Crystal & Symmetry & Functional & Remark & Formation energy [eV/atom] \\
\hline
YZr2Ni9 & R-3m & PBEsol & - & -0.44 \\
MoIr2 & No. 63 & r²SCAN+rVV10+SOC & doubtful: it includes the strain energy of another functional's geometry & -0.34 \\